We ran PBE+D3 on a neutral In vacancy (site 1 of 6) in In2SeS in Cm (36-atom cell, from the pure elements) (remark: doubtful: it includes the strain energy of another functional's geometry) and found that its E_form is 2.4 eV.
We ran PET-OMAD-S (machine-learned potential) on a neutral vacant S site (VS) (next to 3 Hf) in a sheet of Hf2S6Sn (27-atom cell, chemical potentials of the pure elements) and found that its E_form is 2.7 eV.
We ran optB88-vdW on a neutral Nb-on-W antisite defect (NbW) in NbSe4W in P-6m2, #187 (24-atom cell, chemical potentials of the pure elements) (remark: doubtful: it includes the strain energy of another functional's geometry) and found that its E_form is -0.9 eV.
We ran revPBE on a neutral vacant Si site (VSi) (site 3 of 3) in C6Si5Sn in R3, #146 (24-atom cell, chemical potentials of the pure elements) (remark: doubtful: it includes the strain energy of another functional's geometry) and found that its E_form is 7.6 eV.
When a neutral Nb-on-Ti antisite (11-fold site) in Ti5Nb in P6/mmm (36-atom cell, Ti-rich) is calculated with r2SCAN, the E_form is 0.0 eV.
When a neutral S vacancy in SnSSe in I41md (24-atom cell, from the pure elements) is calculated with PET-OMat-S (machine-learned potential), the E_form is 1.2 eV.
When a neutral H interstitial defect (H_i) in Al2InSb3 in I-4m2, #119 (30-atom cell, chemical potentials of the pure elements) is calculated with r2SCAN, the E_form is 1.5 eV.
When a neutral C-on-Ge antisite defect (CGe) in C2GeSi2Sn in P3m1, #156 (24-atom cell, chemical potentials of the pure elements) is calculated with PBEsol, the E_form is -0.1 eV.
We ran PBE on a neutral vacant Pd site (VPd) in As2Pd2Sr in I4/mmm, #139 (25-atom cell, chemical potentials of the pure elements) and found that its E_form is 0.8 eV.
We ran PBE on a neutral F interstitial defect (F_i) in sulfur (S) in P3121, #152 (24-atom cell, chemical potentials of the pure elements) (remark: doubtful: it includes the strain energy of another functional's geometry) and found that its E_form is -0.7 eV.
We ran MACE-MPA-0 (machine-learned potential) on a neutral vacant Mo site (VMo) (site 2 of 3) in Mo3ReS8 in Pmm2, #25 (24-atom cell, chemical potentials of the pure elements) (remark: doubtful: it includes the strain energy of another functional's geometry) and found that its E_form is 4.4 eV.
We ran r2SCAN on a neutral vacant Pt site (VPt) in PtSn4 in C2/c, #15 (30-atom supercell, Sn-rich conditions) and found that its E_form is 1.4 eV.
When a neutral vacant O site (VO) (5-fold site) in K3NbO8 in I-42m, #121 (24-atom cell, chemical potentials of the pure elements) is calculated with r2SCAN+D3(BJ), the E_form is -0.1 eV.
When a neutral Cu interstitial in ScCuOTe in Pmm2 (32-atom cell, from the pure elements) is calculated with r2SCAN (remark: doubtful: it includes the strain energy of another functional's geometry), the E_form is 0.5 eV.
When a neutral vacant Sr site (VSr) in CuSbSr in P63/mmc, #194 (24-atom cell, chemical potentials of the pure elements) is calculated with r2SCAN, the E_form is 3.6 eV.
When a neutral Zr-on-Nb antisite defect (ZrNb) in NbO4Zr in P-4m2, #115 (24-atom cell, chemical potentials of the pure elements) is calculated with r2SCAN, the E_form is -3.6 eV.
We ran optB88-vdW on a neutral vacant P site (VP) (site 2 of 3) in Al3AsB3P5 in Pmm2, #25 (24-atom cell, chemical potentials of the pure elements) (remark: doubtful: it includes the strain energy of another functional's geometry) and found that its E_form is 3.1 eV.
When a neutral vacant Zn site (VZn) (next to 3 Al, 6 Pt and 4 Zn) in Al2Pt3Zn3 in Pm, #6 (32-atom cell, chemical potentials of the pure elements) is calculated with PBEsol, the E_form is 1.0 eV.
When a neutral H interstitial defect (H_i) in B3C3Ca in R3m, #160 (28-atom cell, chemical potentials of the pure elements) is calculated with r2SCAN, the E_form is 1.4 eV.
We ran PET-OMAD-S (machine-learned potential) on a neutral As-on-P antisite defect (AsP) (site 3 of 3) in AsMo2P3Ta2 in Cm, #8 (24-atom cell, chemical potentials of the pure elements) and found that its E_form is 0.8 eV.
When a neutral N interstitial defect (N_i) in AsIrSc in P31m, #157 (27-atom cell, chemical potentials of the pure elements) is calculated with PET-MAD-S 1.6 (machine-learned potential), the E_form is 0.6 eV.
We ran MACE-MPA-0 (machine-learned potential) on a neutral Ru-on-Ti antisite defect (RuTi) in Al2NbRu4Ti in R-3m, #166 (32-atom cell, chemical potentials of the pure elements) and found that its E_form is 2.7 eV.
When a neutral vacant Mg site (VMg) (site 3 of 3) in ordered Mg0.5Zn0.5Se in P3m1, #156 (36-atom cell, chemical potentials of the pure elements) is calculated with PBE, the E_form is 4.9 eV.
When a neutral vacant Cd site (VCd) in CdCs2F6Pb in Fm-3m, #225 (40-atom cell, chemical potentials of the pure elements) is calculated with PBEsol, the E_form is 4.7 eV.
When a neutral H interstitial in In4P3Sb in P-43m (32-atom cell, from the pure elements) is calculated with LDA (remark: doubtful: it includes the strain energy of another functional's geometry), the E_form is 0.8 eV.
When a neutral vacant Bi site (VBi) in alpha-bismuth ferrite (30-atom cell, chemical potentials of the pure elements) is calculated with PBE, the E_form is 3.4 eV.
When a neutral O vacancy in ilmenite-type MgGeO3 in R-3 (40-atom cell, from the pure elements) is calculated with PW91 (remark: doubtful: it includes the strain energy of another functional's geometry), the E_form is 4.7 eV.
When a neutral Al vacancy in LiPtAl2 in Fm-3m (32-atom cell, from the pure elements) is calculated with r2SCAN (remark: doubtful), the E_form is 1.8 eV.
When a neutral Sb-on-Bi antisite defect (SbBi) in BiGe2SbTe5 in Cm, #8 (36-atom cell, chemical potentials of the pure elements) is calculated with PBEsol, the E_form is 0.2 eV.
When a neutral As-on-Al antisite defect (AsAl) (next to 3 As and 1 P) in Al2As2GaP in P3m1, #156 (24-atom cell, chemical potentials of the pure elements) is calculated with r2SCAN+D4, the E_form is 2.8 eV.
When a neutral vacant Si site (VSi) in ordered Si0.5Ge0.5 in C2/m, #12 (Si-rich limit, 36-atom supercell under -1% (11-20) biaxial strain ({110} of the parent cubic lattice)) is calculated with PBE (remark: doubtful: it includes the strain energy of another functional's geometry), the E_form is 2.2 eV.
When a neutral Hf-on-Ti antisite defect (HfTi) (site 2 of 2) in HfSi8TaTi2 in Pm, #6 (24-atom cell, chemical potentials of the pure elements) is calculated with SevenNet-l3i5 (machine-learned potential), the E_form is 0.0 eV.